First-principles data

Bi5 Ga1 Pt4 in C2/m, monoclinic by r2SCAN → width of the hyperbolic region 0.00 eV, mean ε2 over 800–2500 nm (interband only, no Drude term) 43
Ge6 Pt4 Sc5 in Immm, orthorhombic by r2SCAN → avg. Bader charge (Sc) 1.59 e, avg. Bader charge (Pt) -1.20 e, avg. Bader charge (Ge) -0.52 e
GaZr4Se8 in R-3m by r2SCAN+rVV10 → spectral reflectance R(λ) at 450 nm 34 %, spectral reflectance R(λ) at 550 nm 45 %, spectral reflectance R(λ) at 633 nm 37 %, spectral reflectance R(λ) at 650 nm 36 %
Ag1 In1 Y2 in P4/mmm, tetragonal by r2SCAN → shear modulus μ 31.1 GPa, modulus of elasticity 80.7 GPa, Poisson's ratio 0.30, crystal density 6.54 g cm⁻³, hydrostatic bulk modulus 67.2 GPa, universal anisotropy index (5G_V/G_R + K_V/K_R − 6) 0.98
Au3 Ca1 Si2 in C2/m, monoclinic by r2SCAN → Re ε_r at 633 nm wavelength -5.4, ε″(633 nm) 15
Eu2 I6 Pb1 in R-3m, rhombohedral by r2SCAN+rVV10 shifted to the HSE06 gap → calculated absorption edge offset above E_g 0.51 eV, direct absorption onset at α = 10 μm⁻¹ 5.22 eV, optical absorption coefficient for vertical transitions at a wavelength of 589 nm 0.00 per μm, ideal solar cell efficiency for a 0.5 μm thick absorber with direct absorption only 7.7 %
Ba2 Ga1 S5 Sn1 in Cmc21, orthorhombic by HSE06 → calculated band gap including spin-orbit coupling 0.00 eV
Al1 Ca2 In1 S5 in Cmc21, orthorhombic by r2SCAN → m_e* (DOS) 1.6 m_0, effective DOS N_c (T = 300 K) 5.2e+19 per cm³, spacing of the two lowest CBs 0.19 eV, valence-band hole effective mass 1.7 m_0, density-of-states mass m_d* for holes 3.6 m_0, VB effective density of states at 300 K 1.7e+20 per cm³